hybrid DFT (HSE06) gives tetragonal PbSe₃ [P-42₁m, no. 113] a calculated band gap Eg of 0.59 eV.

hybrid DFT (HSE06) gives monoclinic Cd₅HgO₆ [C2/m, no. 12] a calculated minimum direct band gap of 0.32 eV, a calculated electronic band gap Eg with SOC included of 0.23 eV, a density of 8.98 g cm⁻³ and a decomposition energy (negative if stable) of 53 meV per atom.

Boltzmann equation in r²SCAN predicts that orthorhombic Ca₂Pb [Pnma, no. 62] (temperature: 600) has an orientation-averaged phonon thermal conductivity at 600 K from r²SCAN Boltzmann transport calculations of 0.66 W/(m K), a r2SCAN BTE phonon thermal conductivity κph in the direction of poorest heat conduction at 600 K of 0.56 W/(m K), a ratio of maximum to minimum directional lattice thermal conductivity at 600 K from the Boltzmann transport equation with the r2SCAN functional of 1.39, a mean relative phonon linewidth at 600 K (BTE, r2SCAN) of 5.90 % and an off-diagonal share of the lattice thermal conductivity at 600 K from r2SCAN Boltzmann transport of 20.00 %.

PBEsol, with HSE06's band energies predicts that InTe [P63/mmc] (carriers: holes) has an acoustic scattering fraction of the p-type resistivity ρac/ρ (nearest 5%) of 10 % and a valence-band DOS mass m*_DOS based on HSE06 band energies of 0.37 m0.

r²SCAN+U gives monoclinic Cr₃Fe₂O₁₂ [P2₁/c, no. 14] a site magnetic moment (max.) of 3.98 μ_B, a saturation magnetization of 0.00 T and an energetic preference for ferromagnetism over the lowest-lying alternative ordering of -8 meV per magnetic atom.

r²SCAN+rVV10 gives the (1 0 1) orthorhombic Sb₂SeSr₄ surface [Pbam, no. 55] a surface energy σ of 0.63 J m-2.

DFT (r2SCAN) gives trigonal B₂O₅Si [P3₁21, no. 152] a density of 2.53 g cm⁻³, a decomposition energy (negative if stable) of 16 meV per atom and a cohesive energy (E_coh) of 6.61 eV/atom.

r²SCAN+rVV10 predicts that rhombohedral Ca₂LaTe₈Y₅ [R-3m, no. 166] has an atomic volume of 30.2 Å³/atom.